bare CoSi₂(111) slab whose topmost trilayer is Si–Co–Si, surface Si atom (bonded to 3 Co and 3 Si, and to C of the adsorbate; level with the adsorbate-free surface's top heavy atom) beside intact adsorbed CH2, coverage 0.91 per nm² | r²SCAN+rVV10 | length of the shortest silicon–cobalt bond: 2.26 Å | distance from Si to its farthest bonded Co neighbor: 2.34 Å | minimum Si–Si bond length: 2.59 Å | d_max(Si–Si): 2.61 Å | r(Si_surf–C_ads): 1.83 Å